DFT results

* monoclinic Al₂Ga₃P₃Se₃ [Pm]: rSCAN ΔH_mix relative to Ga₅P₃Se₃ (Pmm2) and Al₅P₃Se₃ (Pmm2) -2.909 meV atom⁻¹